Calculated properties

Compound	Functional	Remark	Result
the reaction OCCHCO* → CHCO* + CO* on Ru(10-11)	harmonic transition-state theory on optB88-vdW//rev-vdW-DF2	the same calculation in rev-vdW-DF2 missed its lab check on barriers	log10 of the forward rate constant in s⁻¹ at 200 °C 4.5; log10 of the forward rate constant in s⁻¹ at 300 °C 6.1; log10 of the forward rate constant in s⁻¹ at 400 °C 7.3; log10(k_rev/s⁻¹) at 300 °C, per site at unit coverages 1.7
reaction CH3C(O)2CHC(C)O* + O* → CH3C(O)2CC(C)O* + OH* on the Mo(110) surface	harmonic transition-state theory on r2SCAN+rVV10//rev-vdW-DF2	the same calculation in rev-vdW-DF2 missed its lab check on barriers	log10(kf/s⁻¹) at 200 °C, per site at unit coverages -7.6; log10(kf/s⁻¹) at 300 °C, per site at unit coverages -3.9; log10(kf/s⁻¹) at 400 °C, per site at unit coverages -1.4; log10(k_rev/s⁻¹) at 300 °C, per site at unit coverages 7.7
reaction CH2CHCCH2* + O* → CH2CCHCH* + OH* on the Rh(111) surface	harmonic transition-state theory on RPBE//rev-vdW-DF2	-	log10(kf/s⁻¹) at 200 °C, per site at unit coverages -2.3; log10(kf/s⁻¹) at 300 °C, per site at unit coverages 0.4; log10(kf/s⁻¹) at 400 °C, per site at unit coverages 2.4; log10(k_rev/s⁻¹) at 300 °C, per site at unit coverages 2.7
reaction CH3CHC(O)CHCCC* + O* → CH2CHC(O)CHCCC* + OH* on the Ir(211) surface	harmonic transition-state theory on optB88-vdW//rev-vdW-DF2	the same calculation in rev-vdW-DF2 missed its lab check on barriers	log10(kf/s⁻¹) at 200 °C, per site at unit coverages -7.0; log10(kf/s⁻¹) at 300 °C, per site at unit coverages -3.6; log10(kf/s⁻¹) at 400 °C, per site at unit coverages -1.1; log10(k_rev/s⁻¹) at 300 °C, per site at unit coverages -4.7